{"formula": "gas-phase reaction Ca(iPr-amd)2 → Ca(iPr-amd) + iPr-amd", "case": "iPr-amd: N,N'-diisopropylacetamidinato", "xc": "r2SCAN-D4//PBE0-D3(BJ)", "remark": "not checked against measurements", "bond dissociation enthalpy at 298 K [kJ/mol]": 407.3}
{"formula": "the gas-phase reaction La(NH2)3 → La(NH2)2 + NH2", "xc": "ωB97M-V//PBE0-D3(BJ)", "remark": "not checked against measurements", "bond dissociation enthalpy at 298 K [kJ/mol]": 399.5, "Gibbs energy of reaction at 298 K and 1 bar [kJ/mol]": 351, "Gibbs energy of reaction at 500 K and 1 bar [kJ/mol]": 317, "Gibbs energy of reaction at 700 K and 1 bar [kJ/mol]": 284}
{"formula": "gas-phase reaction SbMe3 → SbMe2 + Me", "xc": "PBE0-D3(BJ)", "bond dissociation enthalpy at 298 K [kJ/mol]": 244.5, "reaction entropy at 298 K and 1 bar [J/(mol K)]": 161}
{"formula": "gas-phase reaction GaBr3(CO) → GaBr3 + CO", "xc": "ωB97M(2)//PBE0-D3(BJ)", "remark": "this method missed its lab check", "bond dissociation enthalpy at 298 K [kJ/mol]": 25.2}
{"formula": "gas-phase reaction SiH3(iBu) → SiH3 + iBu", "xc": "ωB97M-V//PBE0-D3(BJ)", "bond dissociation enthalpy at 298 K [kJ/mol]": 361.0, "Gibbs energy of reaction at 298 K and 1 bar [kJ/mol]": 310, "Gibbs energy of reaction at 500 K and 1 bar [kJ/mol]": 274, "Gibbs energy of reaction at 700 K and 1 bar [kJ/mol]": 238}
{"formula": "gas-phase reaction GeCl3(OSiH3) → GeCl2(OSiH3) + Cl", "xc": "r2SCAN-D4//PBE0-D3(BJ)", "bond dissociation enthalpy at 298 K [kJ/mol]": 369.5}
{"formula": "gas-phase reaction Ca(EtCp)2 → Ca(EtCp) + EtCp", "xc": "PBE0-D3(BJ)", "remark": "not checked against measurements", "bond dissociation enthalpy at 298 K [kJ/mol]": 373.8, "reaction entropy at 298 K and 1 bar [J/(mol K)]": 192}
{"formula": "gas-phase reaction LaCp2Br → LaCp2 + Br", "xc": "r2SCAN-D4//PBE0-D3(BJ)", "remark": "not checked against measurements", "bond dissociation enthalpy at 298 K [kJ/mol]": 459.3}
{"formula": "gas-phase reaction SiF2Cl2 → SiF2Cl + Cl", "xc": "r2SCAN-D4//PBE0-D3(BJ)", "bond dissociation enthalpy at 298 K [kJ/mol]": 468.6}
{"formula": "the gas-phase reaction TiCl2(NH2)2 → TiCl(NH2)2 + Cl", "xc": "PBE0-D3(BJ)", "bond dissociation enthalpy at 298 K [kJ/mol]": 408.2, "reaction entropy at 298 K and 1 bar [J/(mol K)]": 137}
{"formula": "the gas-phase reaction Ti(NMe2)4(SMe2) → Ti(NMe2)4 + Me2S", "xc": "ωB97M-V//PBE0-D3(BJ)", "remark": "not checked against measurements; a ligand is only loosely held", "bond dissociation enthalpy at 298 K [kJ/mol]": 18.2, "Gibbs energy of reaction at 298 K and 1 bar [kJ/mol]": -27, "Gibbs energy of reaction at 500 K and 1 bar [kJ/mol]": -61, "Gibbs energy of reaction at 700 K and 1 bar [kJ/mol]": -95}
{"formula": "gas-phase reaction ZnEt2 → ZnEt + Et", "xc": "CCSD(T)//PBE0-D3(BJ)", "remark": "the same calculation in ωB97M-V missed its lab check", "bond dissociation enthalpy at 298 K [kJ/mol]": 290.4}
{"formula": "gas-phase reaction Y(NiPr2)3 → Y(NiPr2)2 + NiPr2", "xc": "ωB97M(2)//PBE0-D3(BJ)", "remark": "not checked against measurements", "bond dissociation enthalpy at 298 K [kJ/mol]": 373.7}
{"formula": "the gas-phase reaction RuH2(PF3)4 → RuH2(PF3)3 + PF3", "xc": "ωB97M-V//PBE0-D3(BJ)", "remark": "this method missed its lab check", "bond dissociation enthalpy at 298 K [kJ/mol]": 182.8, "Gibbs energy of reaction at 298 K and 1 bar [kJ/mol]": 132, "Gibbs energy of reaction at 500 K and 1 bar [kJ/mol]": 95, "Gibbs energy of reaction at 700 K and 1 bar [kJ/mol]": 59}
{"formula": "gas-phase reaction PbI3 → PbI2 + I", "xc": "CCSD(T)//PBE0-D3(BJ)", "bond dissociation enthalpy at 298 K [kJ/mol]": 50.1}
{"formula": "the gas-phase reaction WEt6 → WEt5 + Et", "xc": "ωB97M-V//PBE0-D3(BJ)", "bond dissociation enthalpy at 298 K [kJ/mol]": 130.7, "Gibbs energy of reaction at 298 K and 1 bar [kJ/mol]": 58, "Gibbs energy of reaction at 500 K and 1 bar [kJ/mol]": 11, "Gibbs energy of reaction at 700 K and 1 bar [kJ/mol]": -35}